* tetragonal PbSrS2 in I41/amd, tetragonal: an optimally tuned hybrid (PBE-based, with a spin-orbit correction) calculated excess of the least direct gap over the band gap, by the optimally tuned hybrid 0.00 eV